With harmonic phonons (r²SCAN+U, with PBEsol+U's Born charges), we obtain for monoclinic V2InFeO8 (C2/m) a lowest optical phonon frequency at Γ from r2SCAN+U (negative if imaginary) of 128 1/cm, a r2SCAN+U maximum zone-center phonon frequency without the nonanalytic correction of 932 1/cm, a lowest vibrational frequency among modes that double the unit cell (r2SCAN with Hubbard U, negative for an unstable mode) of 71 1/cm, a frequency of the most unstable phonon mode from r²SCAN+U (negative, or 0 if all modes are stable) of 0 1/cm, a highest r2SCAN+U phonon frequency of 1000 1/cm and an average phonon frequency (r2SCAN+U) of 398 1/cm.
Calculations on orthorhombic WO2 (Pna2_1) with r²SCAN+U, harmonic yield a lowest optical phonon frequency at Γ from r2SCAN+U (negative if imaginary) of 101 1/cm, a r2SCAN+U maximum zone-center phonon frequency without the nonanalytic correction of 850 1/cm, a lowest vibrational frequency among modes that double the unit cell (r2SCAN with Hubbard U, negative for an unstable mode) of 60 1/cm, a frequency of the most unstable phonon mode from r²SCAN+U (negative, or 0 if all modes are stable) of 0 1/cm, a highest r2SCAN+U phonon frequency of 850 1/cm and an average phonon frequency (r2SCAN+U) of 407 1/cm.